At the ωB97M-V/SMD//B3LYP-D4 level, the aqueous cleavage of the Si-O bond of Si(OH)3-OH by acid hydrolysis with H3O⁺ (6 further explicit waters, etchant at 1 mol/L, associative path) (remark: this method missed its lab check; probably too high, as the hydronium must stay beside the bond) shows a Gibbs energy of the reactant complex relative to the separated reactants (25 °C) of 15.7 kJ/mol, a Gibbs energy of the first intermediate relative to the separated reactants (adduct, 25 °C) of 58.5 kJ/mol, a Gibbs energy of the second intermediate relative to the separated reactants (adduct, 25 °C) of 60.6 kJ/mol, a Gibbs energy of the third transition state relative to the separated reactants (Si-O breaks, 25 °C) of 61.5 kJ/mol and a Gibbs energy of the product complex relative to the separated reactants (25 °C) of 18.2 kJ/mol.
According to LAK on r2SCAN geometries, an O atom (bonded to 2 Ga and 1 Zn at 1.83 to 1.88 Å) in amorphous In-Ga-Zn oxide (In:Ga:Zn = 1:4:1) (defect-free, quenched sample 4) (remark: such values missed their lab check; a learned potential made the glass) has a quadrupole coupling C_Q of ¹⁷O of 4.49 MHz.
According to harmonic transition-state theory on rev-vdW-DF2, CH3CH2I(ads) → C2H5(ads) + I(ads) on Rh(111) at a F precoverage of 9.9 nm⁻² (1.01 nm² of surface per periodic cell) (remark: this method missed its lab check on clean surfaces' barriers) has a log10 of the forward rate constant in s⁻¹ (200 °C) of 9.0, a log10 of the forward rate constant in s⁻¹ (300 °C) of 9.7, a log10 of the forward rate constant in s⁻¹ (400 °C) of 10.2 and a log10 of the backward rate constant in s⁻¹ (300 °C, per site at unit coverages) of 5.9.
At the rev-vdW-DF2 level, the reaction Rh(CH2CHCH2)* → Rh* + CH2CHCH2* on Si-terminated MnP-type RhSi(011) (axes b < a < c) precovered with 15.2 Si per nm² (1.58 nm² of surface per periodic cell) (remark: this method puts whole depositions too far uphill) shows a reaction energy (each species adsorbed separately) of -0.11 eV.
At the rev-vdW-DF2 level, WOCl4 adsorbed on the silicon-terminated (112) face of tetragonal WSi2 already covered with 6.4 chlorine atoms per square nanometer (1.24 nm² of surface per periodic cell) (remark: the surface itself rearranges; the layer has a lower arrangement that the search missed; may include a further rebuilding of the surface) shows a longest W-Cl bond length within the adsorbate of 2.36 Å and a W-O bond length within the adsorbate of 1.69 Å.
At the r2SCAN meta-GGA level, a Ga atom (with a share of the trapped electrons; neighbours O at 2.11, 2.17 and 2.18 Å; nearest metal Ga at 3.08 Å; 3.15 Å from the defect) at interstitial H (charge -1; as a hydroxyl; nearest metals Ga at 2.5 Å, Ga at 2.6 Å, Ga at 2.9 Å, Ga at 3.2 Å and Ga at 3.2 Å) in Ga2O3 in the amorphous phase (remark: a learned potential made the glass; it may ionize in a larger cell; metals trap two of the electrons) shows a gain of s electrons in the atom's sphere (relative to the same atom without the defect) of 0.33.
At the rev-vdW-DF2 level, the elementary step Ru(acac)3* → Ru(CH3C(O)CHC(CH2)O)(acac)2* + H* on Ru(0001) with 15.7 Si nm⁻² preadsorbed (1.59 nm² cell, acac: acetylacetonate) (remark: the search may have missed a lower arrangement of the layer) shows a C-H distance in the transition state (breaking bond) of 1.64 Å, a magnitude of the transition state's imaginary frequency (rigid slab) of 551 cm-1, a net Bader charge on the adsorbate in the transition state of -0.96 e and a zero-point correction to the forward barrier of -0.16 eV.
At the r2SCAN meta-GGA level, a Ga atom (bonded to 5 O; 2.91 Å from the defect) at an O vacancy holding one H (charge -1; as H on metal; the missing O was bonded to 2 In and 2 Ga; nearest metals In at 1.6 Å, In at 2.0 Å, Ga at 2.2 Å, Ga at 3.0 Å and Ga at 3.3 Å) in a-In-Ga-O (cation ratio In:Ga = 2:1) (remark: such values missed their lab check; a learned potential made the glass; it may ionize in a larger cell; metals trap two of the electrons, and in HSE06 such forms are almost never as stable as charge +1; includes a lasting rearrangement of the glass) shows a quadrupole coupling C_Q of ⁷¹Ga of -19.8 MHz and a field-gradient asymmetry η of 0.54.
According to ωB97M-V/SMD//B3LYP-D4, the aqueous cleavage of the Si-O bond of Si(OH)3-OGe(OH)3 (a cluster model of SiGe's oxide) by OH⁻ with N(CH3)4⁺ (1 M pre-complexed etchant, +3 explicit H2O, associative route) (remark: this method missed its lab check) has an electronic energy of the reactant complex relative to the separated reactants of -117.5 kJ/mol, an electronic energy of the first transition state relative to the separated reactants (Si-O forms and H transfer) of -66.1 kJ/mol, an electronic energy of the intermediate relative to the separated reactants (adduct) of -103.5 kJ/mol, an electronic energy of the second transition state relative to the separated reactants (Si-O breaks) of -76.0 kJ/mol and an electronic energy of the product complex relative to the separated reactants of -108.5 kJ/mol.
At the binary-encounter-Bethe (BEB) theory on G0W0 levels//ωB97X-D3(BJ) level, gaseous HfBr (name: hafnium monobromide) (remark: not checked against measurements) shows a peak total electron-impact ionization cross section of 11.1 Å² and an electron energy at the peak of the ionization cross section of 51 eV.
At the optB86b-vdW level, a bilayer of boron phosphide on WSSe (S-W-Se from the bottom) midway between AbA Ba and AbA Cb stacking (sites lettered from the bottom, anions in capitals, strained to a common lattice) (remark: not checked against measurements) shows an electrostatic potential step (vacuum above minus below) of 821.0 mV.
According to r2SCAN+rVV10, the ligand transfer F* + B(OCH3)3 → OCH3* + BF(OCH3)2, which hands OCH3 to a top La atom (originally bonded to 9 F) on LaF3(0001) (1.33 nm² cell) (remark: the saddle covers only a later part of the step) has a Bader charge of the reacting F atom at the transition state of -0.87 e, a Bader charge of the reacting B atom at the transition state of 2.44 e and a Bader charge of the reacting O atom at the transition state of -1.23 e.
According to PBEsol on r2SCAN geometries, an added B atom in a-MoN (relaxed from the largest voids, site-averaged) (remark: the same calculation in r2SCAN missed its lab check; a learned potential made the glass; single hops understate the barrier to diffusion) has a barrier of the easiest single hop of 1.04 eV and a solution energy at the easiest hop's saddle (against bulk B) of 0.60 eV.
According to rev-vdW-DF2, TaCl on Si-precovered (15.7 nm⁻²), Si-terminated TaSi2(10-12) (1.53 nm² of surface per periodic cell) (remark: an adsorbed state may be short-lived; the layer has a lower arrangement that the search missed; the layer is metastable) has a net Bader charge on the adsorbate of 0.54 e, a work function change on adsorption of 0.13 eV and a highest harmonic wavenumber of the adsorbate of 326 cm-1.
At the r2SCAN meta-GGA level, a Zn atom (bonded to 4 O; 3.53 Å from the defect) at interstitial H (charge -1; as H on metal; nearest metals In at 1.9 Å, In at 2.0 Å, In at 2.6 Å, In at 3.2 Å and In at 3.5 Å) in amorphous In-Zn oxide (In:Zn = 1:1) (remark: not checked against measurements; a learned potential made the glass; usually not the lowest form at this charge; without the cell's charged background, about 0.2 eV higher per unit of positive charge; with the core hole its sign may differ) shows an initial-state Zn 1s binding-energy shift (relative to its element's mean in the defect-free film) of 0.07 eV and an initial-state Zn 1s binding-energy shift (relative to the same atom without the defect) of 0.02 eV.
At the HISS level, the point defect V_{Ge} in α-quartz germania in P3_121 (N↑ − N↓ equivalent to 1 μB at q = -1 and 0 μB at q = -2, higher-lying local minimum at q = -1) (remark: one charge is never the lowest (negative U); such values missed their lab check) shows a vertical emission energy if radiative (electron capture at charge -1) of 0.77 eV, a vertical photoionization energy (electron release from charge -2) of 5.02 eV, a vertical emission energy if radiative (hole capture at charge -2) of 1.89 eV and a vertical photoionization energy (hole release from charge -1) of 6.14 eV.
At the transition-state theory on rev-vdW-DF2//r2SCAN+rVV10 level, the reaction N-Ti(NMe2)3* + NH3 + NH3 → N-Ti(NH2)(NMe2)2* + HNMe2 + NH3 (co-reactant's ligand exchange; following N-H* + Ti(NMe2)4 → N-Ti(NMe2)3* + HNMe2; the grafted Ti is bonded to one NH of the surface) on β-Si3N4(0001) slab with 6.0 NH2 and 6.0 NH surface sites per nm² (calculated in a cell of 1.50 square nanometers) (remark: r2SCAN+rVV10 missed its lab check on barriers) shows a log10 of the rate constant of crossing the barrier in s⁻¹ (from the adsorbed state, 100 °C) of 0.3, a log10 of the rate constant of crossing the barrier in s⁻¹ (from the adsorbed state, 200 °C) of 2.5, a log10 of the rate constant of crossing the barrier in s⁻¹ (from the adsorbed state, 300 °C) of 4.0 and a log10 of the rate constant of crossing the barrier in s⁻¹ (from the adsorbed state, 400 °C) of 5.1.
At the r2SCAN on HSE06 geometries level, the Cl_{O}-N_{O} associate in monoclinic zirconium dioxide in P2_1/c (net charge -1, electron spin 1/2, host O sites with 4 bonds to Zr averaging 2.21 Å and 3 averaging 2.09 Å, symmetry close to C1) shows a net spin on all the Cl atoms of 0.01 electrons, a net spin on all the N atoms of 0.00 electrons, a net spin on all the O atoms of 0.28 electrons and a net spin on all the Zr atoms of 0.70 electrons.
At the LAK on r2SCAN geometries level, a Ga atom (bonded to 4 O; 3.09 Å from the defect) at an O vacancy holding one H (charge +1; as H on metal; the missing O was bonded to 2 Ga and 1 Zn; nearest metals Zn at 1.9 Å, Ga at 2.0 Å, Ga at 3.1 Å, Zn at 3.3 Å and Zn at 3.5 Å) in a-Ga-Zn-O (cation ratio Ga:Zn = 1:1) (remark: such values missed their lab check; a learned potential made the glass) shows a quadrupole coupling C_Q of ⁷¹Ga of 16.6 MHz.
According to PBEsol ΔSCF on r2SCAN+rVV10 geometries, a surface Ta atom (bonded to 10 Ta, and to 2 N of the adsorbate; 0.1 Å below the adsorbate-free surface's top heavy atom; one of 2 alike) beside reacted N2O (split into N2 (on Ta) and O (on Ta)) on bare Ta(110) slab (coverage 0.81 × 10¹⁴ cm⁻²) (remark: other products may be lower) has a core-level Ta 4f7/2 binding energy (from the Fermi level, calibrated to one measured line) of 22.10 eV and a core-level Ta 4f7/2 binding-energy shift (relative to the substrate's own line) of 0.54 eV.
According to r2SCAN meta-GGA, an O atom (neighbours Zn at 1.88 Å (which has 3 O), Zn at 1.88 Å (3 O), Zn at 1.99 Å (3 O), In at 2.28 Å (5 O); 2.93 Å from the defect) at an O vacancy holding one H (charge +1; as H on metal; the missing O was bonded to 1 Ga and 2 Zn; nearest metals Ga at 1.9 Å, Zn at 1.9 Å, Zn at 2.5 Å, Ga at 3.3 Å and Zn at 3.4 Å) in amorphous In-Ga-Zn-O (In:Ga:Zn = 1:1:2) (remark: such values missed their lab check; a learned potential made the glass) has a quadrupole coupling C_Q of ¹⁷O of -1.92 MHz and a field-gradient asymmetry η of 0.52.
At the optB88-vdW//rev-vdW-DF2 level, AlH(CH3)2Cl* → Al(CH3)2Cl* + H* on the Al-terminated NiAl(100) surface (remark: the same calculation in rev-vdW-DF2 missed its lab check; a bond is so stretched that an adsorbate may be little more than its pieces) shows an activation barrier from the adsorbed reactant of 0.76 eV.
At the r2SCAN-D4//ωB97X-D3(BJ) level, the gas-phase dissociative electron attachment e⁻ + V(SiMe3)Cl3 → V(SiMe3)Cl2 + Cl⁻ (remark: not checked against measurements) shows a thermochemical threshold energy at 0 K of 0.36 eV.
According to r2SCAN meta-GGA, an In atom (bonded to 6 O; 3.63 Å from the defect) at an O vacancy (charge 0; the missing O was bonded to 1 In and 2 Ga; nearest metals Ga at 1.2 Å, In at 2.2 Å, Ga at 2.6 Å, Ga at 2.8 Å and Ga at 3.5 Å) in a-In-Ga-O (cation ratio In:Ga = 1:2) (remark: such values missed their lab check, which had only other elements; a learned potential made the glass; the sign means little, as η is near 1) has a quadrupole coupling C_Q of ¹¹⁵In of 194 MHz and a field-gradient asymmetry η of 0.92.
At the ωB97M-V//ωB97X-D3(BJ) (ωB97X-V for some structures) level, the gas-phase protolysis RuCl4 + HCOOH → Ru(HCOO)Cl3 + HCl (remark: this method missed its lab check on transition metals' reaction enthalpies; a ground state's spin is unsure) shows a reaction enthalpy at 298 K of 19.6 kJ/mol, a Gibbs energy of reaction at 100 °C and 1 bar of 24.3 kJ/mol, a Gibbs energy of reaction at 200 °C and 1 bar of 24.8 kJ/mol, a Gibbs energy of reaction at 300 °C and 1 bar of 25.0 kJ/mol and a Gibbs energy of reaction at 400 °C and 1 bar of 24.9 kJ/mol.
According to ωB97M-V//ωB97X-D3(BJ), the gas-phase abstraction Ru(acac)3 + CH3 → Ru(CH3C(O)CHC(CH2)O)(acac)2 + CH4 (acac: acetylacetonate) (remark: this method missed its lab check on activation energies) has an activation enthalpy at 298 K (from separated reactants, triplet path) of 35.7 kJ/mol.
At the transition-state theory on r2SCAN on r2SCAN+rVV10 geometries level, one NH3 molecule in amorphous GeSe2 (remark: not checked against measurements; a learned potential made the glass; uncertain by an order of magnitude or more; a real film may be far more permeable; in some cells a lower path may be missing, or the top is approximate, as no saddle converged, or one of the path's saddles is unconfirmed, so the barrier may be too low) shows a log10 of the permeability in mol/(m s Pa) (dilute gas, 200 °C, median over 5 cells) of -20.6 and a log10 of the permeability in mol/(m s Pa) (dilute gas, 400 °C, median over 5 cells) of -18.9.
According to r2SCAN+rVV10//rev-vdW-DF2, solid Gd(bipy)(hfac)3 (hypothetical P-1 molecular crystal with the packing of its Tb counterpart, primitive cell with Z = 4, disorder represented by an ordered model) (remark: the same calculation in rev-vdW-DF2 missed its lab check on differences between like compounds) has a static sublimation energy (no vibrations) of 198.1 kJ/mol and a sublimation enthalpy at 298 K (estimated as the static energy minus 2RT) of 193.1 kJ/mol.
According to r2SCAN+rVV10, one Re atom on free-standing monolayer 1H-WS2 with two neighbouring empty S columns (remark: this method missed its lab check) has an energy relative to the free atom (at the transition state for passing through) of -3.45 eV, an energy relative to bulk Re (at the transition state for passing through) of 4.51 eV and an energy relative to an adatom on the pristine sheet (at the transition state for passing through) of -2.30 eV.
At the DFT (PBEsol) level, the band of the symmetric C-H stretch of CH3 bonded to N (2 modes per cell) at the reacting site after the step SiMe3(NMe2) → SiMe3* + NMe2* on bare copper (111) substrate (cell covering 0.9 square nanometres) (remark: such values missed their lab check in r2SCAN+rVV10; the product may have lower forms) shows a harmonic wavenumber (intensity-weighted mean) of 2796 cm-1.
According to TASK, a V_N carrying 2 extra H atoms near the Al2SiO5/GaN(0001) heterointerface (1.5 Å from the Al2SiO5/Ga-face GaN(0001) interface (interface 1), on the GaN side) (remark: one site in one model; a metastable level in HSE06; the passivant doesn't stay bonded at the defect; the defect moves or rebonds away from this site; includes a wider rearrangement of the stack; an unsure charge correction; the same calculation in HSE06 missed its lab check) has a transition level above valence band of GaN (+5/+4) of 1.52 eV.
According to LDA on r2SCAN+rVV10 geometries, a freestanding (101)-oriented tetragonal HfO2 (P42/nmc) thin film with a thickness of 5 cation layers (reference cell for hkl: 3.6 × 3.6 × 5.2 Å, adsorbate loading per face: 3 HCl per 45 Å²) (remark: not checked against measurements; the bare film is only metastable; it may have no barrier to the lower form; only metastable) has an energy change from the bare film (per HCl taken up, negative if favorable) of -1.515 eV.